We ran DFT-r2SCAN on Sc6Al2O (Fm-3m) and found that its shear modulus of elasticity is 44 GPa and its E-modulus is 112 GPa.
When ZnMnCr4S8 (F-43m) is calculated with DFT-r2SCAN, the shear modulus of elasticity is 42 GPa.
When Nb2Cr2C3 (R-3m) is calculated with DFT-r2SCAN, the shear modulus of elasticity is 57 GPa and the E-modulus is 155 GPa.
We ran r2SCAN+rVV10 on Bi2Sb2Te3 (R-3m) and found that its shear modulus of elasticity is 20 GPa and its E-modulus is 51 GPa.
When ZrMo3N4 (Pm-3m) is calculated with DFT-PBEsol, the shear modulus of elasticity is 83 GPa and the E-modulus is 229 GPa.
We ran DFT-r2SCAN on YTiSbO6 (P312) and found that its shear modulus of elasticity is 75 GPa and its E-modulus is 195 GPa.
We ran DFT-PBEsol on body-centered tetragonal In and found that its shear modulus of elasticity is 9 GPa and its E-modulus is 24 GPa. When it is measured, the shear modulus is 3.6 GPa and the Young's modulus is 10.8 GPa (annealed).
We ran r2SCAN+U on Fe9Ga2O12 (P-1) and found that its shear modulus of elasticity is 71 GPa and its E-modulus is 187 GPa.
We ran DFT-r2SCAN on Pd4As (P-421c) and found that its shear modulus of elasticity is 34 GPa and its E-modulus is 96 GPa.
When CaAlGeH (P63mc) is calculated with DFT-r2SCAN, the shear modulus of elasticity is 46 GPa and the E-modulus is 109 GPa.
We ran r2SCAN+rVV10 on Zn5TeSe4 (I-4) and found that its shear modulus of elasticity is 29 GPa and its E-modulus is 75 GPa.
When K3Ta12O31 (Pm) is calculated with DFT-r2SCAN, the shear modulus of elasticity is 88 GPa and the E-modulus is 229 GPa.